Calculations on TiAgAl (Cmcm, #63) with r²SCAN yield an average volume of titanium atoms by Bader partitioning of 12.6 Å^3, an average volume of silver atoms by Bader partitioning of 20.5 Å^3 and an average volume of aluminum atoms by Bader partitioning of 15.9 Å^3.
With r²SCAN, we obtain for CrRh8Pt2 (C2/m, #12) an average volume of chromium atoms by Bader partitioning of 9.4 Å^3, an average volume of rhodium atoms by Bader partitioning of 14.0 Å^3 and an average volume of platinum atoms by Bader partitioning of 15.8 Å^3.
Calculations on WMo2Ru5 (Fmm2, #42) with r²SCAN yield an average volume of tungsten atoms by Bader partitioning of 13.8 Å^3, an average volume of molybdenum atoms by Bader partitioning of 13.1 Å^3 and an average volume of ruthenium atoms by Bader partitioning of 14.9 Å^3.
With r²SCAN, we obtain for Ca6Ag2Ga (Fmmm, #69) an average volume of calcium atoms by Bader partitioning of 19.7 Å^3, an average volume of silver atoms by Bader partitioning of 54.0 Å^3 and an average volume of gallium atoms by Bader partitioning of 49.8 Å^3.
With r2SCAN+rVV10, we obtain for Hf3VSe8 (R-3m) an average volume of hafnium atoms by Bader partitioning of 12.9 Å^3, an average volume of vanadium atoms by Bader partitioning of 10.3 Å^3 and an average volume of selenium atoms by Bader partitioning of 31.0 Å^3.
Calculations on Ir2Ga2Si (P-3m1, #164) with r²SCAN yield an average volume of iridium atoms by Bader partitioning of 20.3 Å^3, an average volume of gallium atoms by Bader partitioning of 12.7 Å^3 and an average volume of silicon atoms by Bader partitioning of 9.8 Å^3.
With r2SCAN+rVV10, we obtain for Cs2NaCmCl6 (Fm-3m, #225) an average volume of cesium atoms by Bader partitioning of 39.5 Å^3, an average volume of sodium atoms by Bader partitioning of 8.5 Å^3, a mean Bader volume per curium atom of 18.6 Å^3 and an average volume of chlorine atoms by Bader partitioning of 34.1 Å^3.
With r²SCAN, we obtain for Y6Pt5Cu (Immm, #71) an average volume of yttrium atoms by Bader partitioning of 14.7 Å^3, an average volume of platinum atoms by Bader partitioning of 28.7 Å^3 and an average volume of copper atoms by Bader partitioning of 21.4 Å^3.
Calculations on Sc3FeB7 (Cmcm, #63) with r²SCAN yield an average volume of scandium atoms by Bader partitioning of 9.7 Å^3, an average volume of iron atoms by Bader partitioning of 9.6 Å^3 and an average volume of boron atoms by Bader partitioning of 9.7 Å^3.
Calculations on ThHTeI (R3m) with r2SCAN+rVV10 yield an average volume of thorium atoms by Bader partitioning of 21.6 Å^3, an average volume of hydrogen atoms by Bader partitioning of 7.9 Å^3, an average volume of tellurium atoms by Bader partitioning of 42.1 Å^3 and an average volume of iodine atoms by Bader partitioning of 41.9 Å^3.
With r2SCAN+rVV10, we obtain for K3AcPu2Te6 (C2/m, #12) an average volume of potassium atoms by Bader partitioning of 22.6 Å^3, an average volume of actinium atoms by Bader partitioning of 27.4 Å^3, an average volume of plutonium atoms by Bader partitioning of 23.8 Å^3 and an average volume of tellurium atoms by Bader partitioning of 52.2 Å^3.
With r2SCAN+rVV10, we obtain for C28H32B2N8O2S4U (P-1, #2) an average volume of nitrogen atoms by Bader partitioning of 11.5 Å^3, an average volume of hydrogen atoms by Bader partitioning of 6.6 Å^3, an average volume of uranium atoms by Bader partitioning of 16.8 Å^3, an average volume of boron atoms by Bader partitioning of 2.1 Å^3, an average volume of carbon atoms by Bader partitioning of 10.7 Å^3 and an average volume of oxygen atoms by Bader partitioning of 18.1 Å^3.
Calculations on La3Cu4Sn4 (Immm, #71) with r²SCAN yield an average volume of lanthanum atoms by Bader partitioning of 23.1 Å^3, an average volume of copper atoms by Bader partitioning of 17.3 Å^3 and an average volume of tin atoms by Bader partitioning of 28.4 Å^3.
Calculations on Mn3OF8 (P-1, #2) with r2SCAN+U yield an average volume of manganese atoms by Bader partitioning of 7.2 Å^3, an average volume of oxygen atoms by Bader partitioning of 13.9 Å^3 and an average volume of fluorine atoms by Bader partitioning of 13.3 Å^3.
Calculations on YRuZn (Pnma, #62) with r²SCAN yield an average volume of yttrium atoms by Bader partitioning of 15.2 Å^3, an average volume of ruthenium atoms by Bader partitioning of 24.4 Å^3 and an average volume of zinc atoms by Bader partitioning of 16.1 Å^3.
With r2SCAN+rVV10, we obtain for Ca4Pd3Sb8 (P-4m2, #115) an average volume of calcium atoms by Bader partitioning of 14.2 Å^3, an average volume of palladium atoms by Bader partitioning of 21.2 Å^3 and an average volume of antimony atoms by Bader partitioning of 32.9 Å^3.
With r²SCAN, we obtain for Sr2Zn6Ge3 (P-62m, #189) an average volume of strontium atoms by Bader partitioning of 18.8 Å^3, an average volume of zinc atoms by Bader partitioning of 17.5 Å^3 and an average volume of germanium atoms by Bader partitioning of 25.3 Å^3.
Calculations on C13H8Br2INO (P-1, #2) with r2SCAN+rVV10 yield an average volume of carbon atoms by Bader partitioning of 9.8 Å^3, an average volume of hydrogen atoms by Bader partitioning of 6.0 Å^3, an average volume of oxygen atoms by Bader partitioning of 16.8 Å^3, an average volume of nitrogen atoms by Bader partitioning of 14.1 Å^3, an average volume of iodine atoms by Bader partitioning of 45.3 Å^3 and an average volume of bromine atoms by Bader partitioning of 35.4 Å^3.
Calculations on CsAuThSe3 (Cmcm, #63) with r2SCAN+rVV10 yield an average volume of cesium atoms by Bader partitioning of 36.7 Å^3, an average volume of gold atoms by Bader partitioning of 24.5 Å^3, an average volume of thorium atoms by Bader partitioning of 21.4 Å^3 and an average volume of selenium atoms by Bader partitioning of 33.8 Å^3.
With r2SCAN+rVV10, we obtain for C12H12Cl2GaN (P2_1, #4) an average volume of nitrogen atoms by Bader partitioning of 9.0 Å^3, an average volume of hydrogen atoms by Bader partitioning of 6.6 Å^3, an average volume of gallium atoms by Bader partitioning of 12.1 Å^3, an average volume of carbon atoms by Bader partitioning of 11.0 Å^3 and an average volume of chlorine atoms by Bader partitioning of 34.9 Å^3.
Calculations on Ag3AlTe3 (P2_1/c, #14) with r2SCAN+rVV10 yield an average volume of silver atoms by Bader partitioning of 23.0 Å^3, an average volume of aluminum atoms by Bader partitioning of 8.5 Å^3 and an average volume of tellurium atoms by Bader partitioning of 40.7 Å^3.
Calculations on RbPbBeBr5 (C2/c, #15) with r2SCAN+rVV10 yield an average volume of rubidium atoms by Bader partitioning of 30.0 Å^3, an average volume of lead atoms by Bader partitioning of 25.6 Å^3, an average volume of beryllium atoms by Bader partitioning of 2.2 Å^3 and an average volume of bromine atoms by Bader partitioning of 41.6 Å^3.
With r²SCAN, we obtain for Li3Y(BO3)2 (P21/c) an average volume of lithium atoms by Bader partitioning of 3.0 Å^3, an average volume of yttrium atoms by Bader partitioning of 12.2 Å^3, an average volume of boron atoms by Bader partitioning of 1.6 Å^3 and an average volume of oxygen atoms by Bader partitioning of 16.4 Å^3.
With r2SCAN+U, we obtain for Eu2Cu(SO4)2(OH)4 (P2_1/c, #14) an average volume of europium atoms by Bader partitioning of 14.6 Å^3, an average volume of copper atoms by Bader partitioning of 10.1 Å^3, an average volume of hydrogen atoms by Bader partitioning of 2.7 Å^3, an average volume of sulfur atoms by Bader partitioning of 3.5 Å^3 and an average volume of oxygen atoms by Bader partitioning of 14.6 Å^3.
Calculations on HfIr2 (C2/m, #12) with r²SCAN yield an average volume of hafnium atoms by Bader partitioning of 11.5 Å^3 and an average volume of iridium atoms by Bader partitioning of 18.3 Å^3.
Calculations on CuHTe (P-1, #2) with r2SCAN+rVV10 yield an average volume of copper atoms by Bader partitioning of 13.0 Å^3, an average volume of hydrogen atoms by Bader partitioning of 9.0 Å^3 and an average volume of tellurium atoms by Bader partitioning of 34.5 Å^3.
Calculations on Rb2RaU2O7 (I4/mmm, #139) with r2SCAN+U yield an average volume of rubidium atoms by Bader partitioning of 26.8 Å^3, an average volume of radium atoms by Bader partitioning of 25.8 Å^3, an average volume of uranium atoms by Bader partitioning of 15.4 Å^3 and an average volume of oxygen atoms by Bader partitioning of 15.9 Å^3.
Calculations on CaCuF6 (R-3m, #166) with r²SCAN yield an average volume of calcium atoms by Bader partitioning of 11.9 Å^3, an average volume of copper atoms by Bader partitioning of 6.4 Å^3 and an average volume of fluorine atoms by Bader partitioning of 12.1 Å^3.
With r²SCAN, we obtain for MnPd5Cu6 (Immm, #71) an average volume of manganese atoms by Bader partitioning of 11.2 Å^3, an average volume of palladium atoms by Bader partitioning of 15.9 Å^3 and an average volume of copper atoms by Bader partitioning of 11.5 Å^3.
With r²SCAN, we obtain for YRuBN (P4/nmm, #129) an average volume of yttrium atoms by Bader partitioning of 13.2 Å^3, an average volume of ruthenium atoms by Bader partitioning of 15.7 Å^3, an average volume of boron atoms by Bader partitioning of 6.4 Å^3 and an average volume of nitrogen atoms by Bader partitioning of 15.2 Å^3.
With r²SCAN, we obtain for Y2Cu3Zn5 (P-4m2, #115) an average volume of yttrium atoms by Bader partitioning of 16.1 Å^3, an average volume of copper atoms by Bader partitioning of 16.8 Å^3 and an average volume of zinc atoms by Bader partitioning of 17.2 Å^3.
Calculations on In5Sn2 (C2/m, #12) with r²SCAN yield an average volume of indium atoms by Bader partitioning of 26.1 Å^3 and an average volume of tin atoms by Bader partitioning of 29.0 Å^3.